Calculated properties

Crystal	System	Functional	Remark	Result
bimolecular gas-phase addition step BH₃ + MoOCl₄ → MoH(BH₂O)Cl₄	-	ωB97X-D3(BJ)	-	ΔSTS (298 K, 1 bar, singlet, step 1 of 2, vs. separated reactants) -133.5 J/(mol K); ΔZPE‡ relative to separated reactants (singlet path, step 1 of 2) 9.7 kJ mol⁻¹
elementary step *RuCl₂(CO)₃ + *AlH₂ → *RuCl(CO)₃ + *AlH₂Cl on the Ru(0001) surface	-	RPBE//rev-vdW-DF2	the barrier may be too low, as DFT didn't follow the whole path	ΔE‡ from the separately adsorbed reactants 0.21 eV
the gas-phase dissociation ReO3H⁻ → ReO3 + H⁻	-	ωB97M-V//ωB97X-D3(BJ)	not checked against measurements	reaction energy for dissociation at 0 K 4.49 eV
fcc Cu(001) / Ru-terminated CsCl-type RuAl(001) junction	sequence from the lowest layer up, 13:10 near-coincidence of surface cells, strains within 1.7%, 15° rotation between one crystal's close-packed rows and the next's	LDA + Landauer transport	the same calculation in r2SCAN missed its lab check on sharp joins of pure metals; an idealized interface; its magnetic state is unsure; a layer is distorted or partly rebuilt; a lower structure may exist	spin-resolved specific resistance (spin up) 2.13 fΩ m²; RA_↓ 2.13 fΩ m²
clean TiN(100) surface	tricarbonyl(1,3-cyclohexadiene)ruthenium adsorbed on a full inhibitor layer of pyridine (bound by pyridine → C5H4N* + ½ H2; 4.5 per nm²), simulation cell cross-section 1.78 nm²	transition-state theory on r2SCAN+rVV10	not checked against measurements; its electronic state is in doubt; with estimated vibrations	log10 of the molecular desorption rate constant in s⁻¹ at 150 °C 12.9
gas-phase dissociation Ti(CH2SiMe3)Cl3⁺ → TiCl3⁺ + CH2SiMe3	-	ωB97M-V//ωB97X-D3(BJ)	not checked against measurements; the ion is at best metastable	reaction energy for dissociation at 0 K 2.23 eV
C₂H₂* on Si-terminated PtSi(011) (setting with b < a < c)	-	detailed balance with unit sticking on optB88-vdW//rev-vdW-DF2	the same calculation in rev-vdW-DF2 missed its lab check on binding energies	log10 of the desorption rate constant in s⁻¹ at 200 °C -6.4; log10 of the desorption rate constant in s⁻¹ at 300 °C -2.3; log10 of the desorption rate constant in s⁻¹ at 400 °C 0.5
aqueous cleavage of the Si-O bond of Si(OH)-O at a corner of the prism Si6O9, on the edge between its two triangles, whose other corners bear H (a cluster model of SiO2) by water (helped by H3PO4)	microsolvated by 3 extra waters, 1 mol/L etchant, associative route	LC-ωPBE-D3(BJ)/SMD//B3LYP-D4	this method missed its lab check	largest free energy barrier at 25 °C measured from the reactants or any preceding minimum 97.2 kJ mol⁻¹; log10 of the reaction rate per bond in 1/s from the Eyring equation at 25 °C with 1 M etchant -4.2
MoOBr4 adsorbed on Mo/N-terminated β-Mo2N(001)	-	detailed balance with unit sticking on r2SCAN+rVV10//rev-vdW-DF2	the same calculation in rev-vdW-DF2 missed its lab check on binding energies	log10 of the desorption rate constant in s⁻¹ at 200 °C -57.4; log10 of the desorption rate constant in s⁻¹ at 300 °C -44.2; log10 of the desorption rate constant in s⁻¹ at 400 °C -35.0
O adsorbed on Ge(100)-(2×1):H, one H per dimer atom	θ = 0.78 nm⁻²	r2SCAN+rVV10	at best metastable, as a reacted form is lower in r2SCAN+rVV10; a bond of the surface opens	net charge of the adsorbed species by Bader partitioning -1.25 e; vacuum level shift upon adsorption 0.14 eV; absolute Hirshfeld spin moment of the adsorbate 0.00 μB
H interstitial in amorphous In-Ga-Zn-O (In:Ga:Zn = 2:2:1)	structure 7, 168 atoms per cell, EF = EC, μ = ½E(H₂)	DFT-HSE06	a learned potential made the glass; the activation energy is too high, to judge by measurements	E_f + Em (lowest formation energy, long-range migration barrier), q = +1 0.31 eV
Co at the Cu/rock-salt TaN coincidence interface (Cu(111) ∥ TaN(111), Ta-terminated)	most compressed Cu site, solute density 1/0.72 nm⁻², coincidence cell 13:9, twist 13.9°, ε(TaN) = -2.3%, -2.3%	DFT-r2SCAN	not checked against measurements; an idealized interface, with no sites tried inside the TaN; the partner has distorted	energy of the segregated solute minus that of the solute on a substitutional site in bulk Cu -0.01 eV
iodine loss from adsorbed SiH₂I (SiH₂I* → SiH₂* + I*) on the Mo/Si-terminated (110) slab of tetragonal MoSi₂	-	harmonic transition-state theory on optB88-vdW//rev-vdW-DF2	the same calculation in rev-vdW-DF2 missed its lab check on barriers	log10(k1/s⁻¹), forward step, T = 200 °C 10.4; log10(k1/s⁻¹), forward step, T = 300 °C 10.9; log10(k1/s⁻¹), forward step, T = 400 °C 11.2; common logarithm of the rate constant of the back reaction in s⁻¹ per site, at 300 °C and unit coverages 8.1
hydroxylated β-Ga2O3(010), with 5.8 terminal OH and 5.8 bridging OH per nm², after adsorbing 5.8 HCl per nm²	reaction HCl(g) → HCl(surface, split or whole), 1.37 nm² cell	HSE06//r2SCAN+rVV10	not checked against measurements; a rebuilt layer, which a real surface needn't reach	mean reaction energy between zero coverage and this coverage -1.00 eV; mean reaction energy between 4.4 nm⁻² and this coverage -1.16 eV
amorphous Al2O3 with 7.2 OH per nm²	reaction O-H* + EtI → O-C2H5* + HI (EtI = iodoethane), 1.11 nm² cell	ωB97M-V//r2SCAN+rVV10	r2SCAN+rVV10 missed its lab check on barriers; one patch of a glass that a learned potential made; other bonds change too; the slab has a lower form	surface reaction barrier starting from the adsorbed state 0.98 eV; ETS − E(separated reactants) 0.27 eV; greatest barrier out of a local minimum on the reaction path 1.23 eV
parallel-stacked bilayer WSe₂ in AbA BcB registry	anion sites in capitals, lowest plane first, at a biaxial strain of -2%	optB86b-vdW	not checked against measurements	potential step (top vacuum minus bottom vacuum) -42.2 mV; wavenumber of the rigid-layer shear mode 14.0 cm^-1; LB mode frequency (rigid-layer approximation) 24.4 cm^-1; valence band splitting at the K point (top two bands) 49 meV; difference in mean electrostatic potential at the atomic sites (upper layer minus lower) -39.7 mV